When monoclinic Bi2Sc3Te in C2/c, No. 15 is calculated with r²SCAN, the volume is 27 Å³/atom.
We ran N12 on Au2AsPO8 in C2 (remark: doubtful: it relaxed to a cell whose proportions differ from the given one's by over 8%) and found that its bulk modulus is 27 GPa.